DFT results

compound & theory & interfacial energy [J m-2] \\
\hline
VRh$_{3}$ on a 6H-SiC (0001) substrate & r²SCAN & 0.62 \\
VB$_{2}$ on a CdS (000$\bar{1}$) substrate & r²SCAN & 0.69 \\
ZrIr$_{3}$ on a ZnO (0001) substrate & r²SCAN & -0.85 \\
WSi2 on Si(110) & r²SCAN & 1.68 \\